DFT results

HfV2MoO10 (space group #31), niobium replacing vanadium (site 2 of 2), 1 of 4 replaced
functional: GGA-PBEsol
substitution energy: -0.48 eV

Bi2O2Te (space group #139), platinum replacing bismuth, 1 of 10 replaced
functional: r2SCAN+rVV10
remark: doubtful: it includes the strain energy of another functional's geometry
substitution energy: 1.54 eV

RuIr2Co (space group #119), manganese replacing iridium (site 1 of 2), 1 of 16 replaced
functional: GGA-PBEsol
remark: doubtful
substitution energy: -0.12 eV

Ti2Pt9Pd (space group #123), cobalt replacing platinum (site 3 of 4), 1 of 18 replaced
functional: GGA-PBEsol
substitution energy: 0.61 eV

BaCaZnS3 (space group #63), cadmium replacing zinc, 1 of 6 replaced
functional: HSE
substitution energy: 0.60 eV

Cd3Zn5S4Te4 (space group #156), antimony replacing tellurium (site 4 of 4), 1 of 12 replaced
functional: SevenNet-0 (machine-learned potential)
substitution energy: 0.89 eV

In6AsSb5 (space group #1), gallium replacing indium (site 3 of 6), 1 of 18 replaced
functional: HSE
remark: doubtful: it includes the strain energy of another functional's geometry
substitution energy: -0.07 eV

Cs2AuBi (space group #63), phosphorus replacing bismuth, 1 of 8 replaced
functional: HSE
remark: doubtful: it includes the strain energy of another functional's geometry
substitution energy: 0.13 eV

CuCoGaO4 (space group #74), germanium replacing cobalt, 1 of 4 replaced
functional: r2SCAN+rVV10
remark: not the ground state
substitution energy: -1.80 eV

NiAgCu2In2 (space group #156), cadmium replacing silver, 1 of 6 replaced
functional: GGA-PBEsol
substitution energy: 0.00 eV

orthorhombic Cd2SnO4, bromine replacing oxygen (4-fold site), 1 of 16 replaced
functional: r2SCAN+rVV10
substitution energy: 3.47 eV

LiFeW2O8 (space group #15), titanium replacing iron, 1 of 4 replaced
functional: GGA-PBEsol
remark: not the ground state; doubtful: two programs disagree under PBEsol
substitution energy: -5.64 eV

Ti4InBiN2 (space group #187), boron replacing nitrogen, 1 of 8 replaced
functional: SevenNet-0 (machine-learned potential)
substitution energy: 2.12 eV

NaSe2 (space group #122), sulfur replacing selenium (4-fold site), 1 of 32 replaced
functional: PET-OMAD-S (machine-learned potential)
substitution energy: -0.04 eV

TiNbSi (space group P31m), Mo substituting for Ti, 1 in 9
functional: r2SCAN+SOC
remark: doubtful: it includes the strain energy of another functional's geometry
substitution energy: 0.95 eV

Sr2SnO4 (space group P42/ncm), Pd substituting for Sn, 1 in 4
functional: r²SCAN
substitution energy: 4.19 eV